Computed values

According to r2SCAN+rVV10, carbon substituting for zinc in tetragonal MgZnSe2 (space group P-4m2, tetragonal) (alloy with an ordered atomic arrangement) (remark: the spin is unsure) has a local magnetic moment on the C atom in charge state -1, within its PAW sphere of 0.42 μB and a local magnetic moment on the C atom in charge state -2, within its PAW sphere of 0.79 μB.